Computed values

NpFe4P12 (space group Im-3) by r2SCAN meta-GGA => density of states effective mass for electrons 13 mₑ, electron effective density of states (Nc) at 300 K 1.2e+21 per cm³, separation between the lowest conduction band and the next one of the same spin 0.00 eV, E$_{CBM}$(opposite spin) − E$_{CBM}$ 0.65 eV, effective mass (holes) 0.49 mₑ, hole DOS effective mass 0.30 mₑ
Pt$_5$AgP$_2$ (space group Immm, no. 71) by r2SCAN meta-GGA => avg. Im ε$_{inter}$ for λ from 800 to 2500 nm 34